crystal, system, theory, remark, "segregation energy at the most stable site, relative to an interstitial site in bulk Cu (negative = favorable segregation) [eV]"
O at the Σ13 (510)[001] STGB in fcc Cu, 1 solute atom per 0.98 nm², DFT-PBEsol, the same calculation in r2SCAN missed its lab check, -1.32